Computed values

CoGe [Pnma] (on the lattice of CoSi) was studied in hybrid DFT (HSE06), where its near-Fermi-level density of states (DOS, window half-width ≈ 0.4 eV) equals 0.155 states/eV per atom, its spin polarisation of the electronic states near the Fermi level equals 8.54 %, its highest zone-center phonon frequency of the computed cell equals 393.4 cm-1 and its highest spin moment of any atom equals 0.715 μB. Within MS-PBEl, PtAgCu3 [#8] is found to have a near-Fermi-level density of states (DOS, window half-width ≈ 0.4 eV) of 0.339 states/eV per atom. CaLaZnIn [#44] was studied in PBEsol+SOC, where its near-Fermi-level density of states (DOS, window half-width ≈ 0.4 eV) equals 0.604 states/eV per atom. La5Si2O12 [#12] was studied in BEEF-vdW, where its near-Fermi-level density of states (DOS, window half-width ≈ 0.4 eV) equals 0.577 states/eV per atom. CaY2Ag2Au [#107] was studied in DFT (r2SCAN), where its near-Fermi-level density of states (DOS, window half-width ≈ 0.4 eV) equals 0.625 states/eV per atom. Zr4V4SnGe3 [I4mm] was studied in DFT (PBEsol), where its near-Fermi-level density of states (DOS, window half-width ≈ 0.4 eV) equals 0.542 states/eV per atom, its Hill-averaged shear modulus G_H equals 58.30 GPa, its E_VRH equals 155.2 GPa, its highest zone-center phonon frequency of the computed cell equals 306.6 cm-1, its mixing enthalpy with respect to P4/nmm ZrVSn and P4/nmm ZrVGe equals 20.30 meV atom⁻¹ and its Poisson's ratio (Voigt–Reuss–Hill average) equals 0.331. MgTa2O5 [Cmcm] was studied in TASK, where its near-Fermi-level density of states (DOS, window half-width ≈ 0.4 eV) equals 0.101 states/eV per atom. Within DFT-LDA, CoNi3Ga4Ge4 [I-42m] (-3.6% uniaxial strain along [110]) is found to have a near-Fermi-level density of states (DOS, window half-width ≈ 0.4 eV) of 0.486 states/eV per atom.